First-principles data

Pt7Sn3 (No. 12) by HISS → density of states within about 0.2 eV of the Fermi level 0.188 states/eV per atom
CoCu8 (001) surface (No. 139), 5.3 Å thick film by hybrid DFT (HSE06) (remark: doubtful) → density of states within about 0.2 eV of the Fermi level 0.331 states/eV per atom
BaMgCu (P4/nmm), (100) surface, 10.8 Å film by DFT-PBEsol → density of states within about 0.2 eV of the Fermi level 0.788 states/eV per atom
Cu2PS4 (No. 121) by DFT (r2SCAN) → density of states within about 0.2 eV of the Fermi level 0.940 states/eV per atom
V2IrC, (11-20) thin film, about 7 Å thick, orientation given in the ordered crystal's axes, with ruthenium in place of the outermost iridium by DFT (r2SCAN) → density of states within about 0.2 eV of the Fermi level 0.777 states/eV per atom
Mg2Au3Bi (101) surface (No. 123), 9.5 Å thick film by hybrid DFT (HSE06) → density of states within about 0.2 eV of the Fermi level 0.362 states/eV per atom
MgScPd4Sn2 (11-20) surface (No. 166), 11.4 Å thick film by hybrid DFT (HSE06) → density of states within about 0.2 eV of the Fermi level 0.363 states/eV per atom
MgAgCu2, (100) thin film, thickness ≈ 10 Å, indexed as {110} in the underlying tetragonal cell, In substituted for the outermost Ag by DFT-PBEsol → density of states within about 0.2 eV of the Fermi level 0.322 states/eV per atom
La2AgAs (No. 63) by hybrid DFT (HSE06) → density of states within about 0.2 eV of the Fermi level 0.479 states/eV per atom
La2Y4Sn3O2 (I4/mmm), (101) surface, 4.6 Å film by hybrid DFT (HSE06) → density of states within about 0.2 eV of the Fermi level 0.688 states/eV per atom
Y3Ag2Al (10-10) surface (No. 164), 13.1 Å thick film by DFT (r2SCAN) → density of states within about 0.2 eV of the Fermi level 0.790 states/eV per atom
Zr2Al3 (Fdd2) by DFT (LDA) → density of states within about 0.2 eV of the Fermi level 0.585 states/eV per atom
CoNi2Ga3 (No. 123) by HSEsol → density of states within about 0.2 eV of the Fermi level 0.267 states/eV per atom
VTaNbC3 (110) surface (No. 107), 6.5 Å thick film by DFT-PBEsol → density of states within about 0.2 eV of the Fermi level 0.523 states/eV per atom
LaZrNi2Ge2 (11-20) surface (No. 164), 4.2 Å thick film by DFT-PBEsol → density of states within about 0.2 eV of the Fermi level 1.028 states/eV per atom
Hf6Sb2As, (10-10) thin film, about 13 Å thick, orientation given in the ordered crystal's axes, with titanium in place of the outermost hafnium by HISS → density of states within about 0.2 eV of the Fermi level 0.265 states/eV per atom, spin polarisation near the Fermi level -5.18 %, largest spin moment on one atom 1.491 μB
Nb5Pd4As4 (I4/m), (110) surface, 22.2 Å film by DFT (r2SCAN) → density of states within about 0.2 eV of the Fermi level 0.437 states/eV per atom
B2 NpAs (110) surface, 9.7 Å thick film by DFT-PBEsol → density of states within about 0.2 eV of the Fermi level 2.708 states/eV per atom, spin polarisation near the Fermi level 90.30 %, largest spin moment on one atom 3.892 μB
La2Cu2GeSn (11-20) surface (No. 187), 4.4 Å thick film by DFT-PBEsol (remark: doubtful) → density of states within about 0.2 eV of the Fermi level 0.368 states/eV per atom
Ag7Cu2 (10-11) surface (No. 148), 8.3 Å thick film by HISS → density of states within about 0.2 eV of the Fermi level 0.228 states/eV per atom
Ti2Ge (I4/mcm) by hybrid DFT (HSE06) → density of states within about 0.2 eV of the Fermi level 0.342 states/eV per atom
Au5Cu, (100) thin film, ~10 Å thick, outermost Au replaced by Zn by DFT-PBEsol (remark: doubtful) → density of states within about 0.2 eV of the Fermi level 0.337 states/eV per atom
YAu (100) surface (No. 63), 5.5 Å thick film by DFT-PBEsol → density of states within about 0.2 eV of the Fermi level 0.742 states/eV per atom
Ti3Ru2Sn3 (No. 189) by hybrid DFT (HSE06) → density of states within about 0.2 eV of the Fermi level 0.320 states/eV per atom
Mg3VRh4 (110) surface (No. 123), 4.3 Å thick film by DFT (r2SCAN) → density of states within about 0.2 eV of the Fermi level 0.656 states/eV per atom, spin polarisation near the Fermi level 11.87 %, largest spin moment on one atom 0.400 μB
BaNiRuGe2 (100) surface (No. 119), 6.1 Å thick film by DFT (r2SCAN) → density of states within about 0.2 eV of the Fermi level 0.472 states/eV per atom
MgAg2Cu, (110) thin film, ~11 Å thick, outermost Ag replaced by Au by hybrid DFT (HSE06) → density of states within about 0.2 eV of the Fermi level 0.251 states/eV per atom
Pt2PdIn4 (10-11) surface (No. 166), 7.2 Å thick film by DFT (LDA) (remark: doubtful: the k-mesh, or the interpolation on it, may be too coarse) → density of states within about 0.2 eV of the Fermi level 0.416 states/eV per atom
Cr2Al (10-10) surface (No. 164), 14.1 Å thick film by MS-PBEl → density of states within about 0.2 eV of the Fermi level 0.838 states/eV per atom
Ba2PdSn6 (10-10) surface (No. 164), 11.9 Å thick film by hybrid DFT (HSE06) (remark: doubtful) → density of states within about 0.2 eV of the Fermi level 0.257 states/eV per atom
ScNb2Si2 (100) surface (No. 127), 17.1 Å thick film by r²SCAN+D3(BJ)-ATM → density of states within about 0.2 eV of the Fermi level 0.626 states/eV per atom
V5Au (100) surface (No. 65), 8.7 Å thick film by HISS → density of states within about 0.2 eV of the Fermi level 0.643 states/eV per atom